Simulation summary

At the PET-MAD-S 1.6+D3(BJ) (machine-learned potential) level, orthorhombic Al<sub>4</sub>PAs<sub>3</sub> (Pmm2) (remark: without LO-TO splitting) shows a top zone-centre optical mode of 420 cm-1.
At the PBEsol level, trigonal TaScP<sub>2</sub> (P3m1) shows a mass density of 7.091 g/cm3, an average nearest-neighbour interatomic distance of 2.520 Å, a lattice parameter along the a axis of 3.583 Å and a length of lattice vector c of 24.25 Å.